DFT results

compound & space group & theory & bulk modulus K [GPa] \\
\hline
AgCuAlInTe$_{4}$ & I$\bar{4}$ & DFT (PBEsol) & 51 \\